First-principles data

Calculations on 1T-SnSSe (at 1 GPa) with PBE+D3(BJ) yield a relative volume change of -3.061 %. Calculations on rhombohedral TeSO6 (R-3, #148) (at 1.5 GPa) with DFT (PBEsol) yield a relative volume change of -1.104 %.